Simulation summary

The (10-14) surface of ScHfN2 in R-3m was studied in r²SCAN, where its surface energy σ equals 1.55 J/m2.

Within r2SCAN+rVV10, Zn5TeSe4 in I-4 is found to have a bulk modulus B of 64 GPa.